Simulation summary

| compound | symmetry | system | functional | formation energy [eV] |
|---|---|---|---|---|
| TiMoS2Se2 | P-6m2 | neutral vacant selenium site (Va_Se), 24-atom supercell, referenced to the pure elements | PBE+D3(BJ) | 3.14 |